Simulation summary

compound; functional; result
selenium incorporated in the film on the Si site surrounded by 7 Ti and 2 Si atoms (site 6) in wide sample 3 of silicon contacted with amorphous Ti0.50Si0.50; r2SCAN (VASP, relaxed); "segregation energy from the bulk -1.22 eV; shift of the electron barrier 0.038 eV; volume added by the dopant 7.05 Å³"
sulfur incorporated in the film on the Si site surrounded by 2 Ti and 4 Si atoms (site 1) in wide sample 4 of silicon contacted with amorphous Ti0.50Si0.50; r2SCAN (our DFT code, on VASP's structure, force limit: 0.015); "segregation energy from the bulk -3.04 eV; shift of the electron barrier 0.089 eV"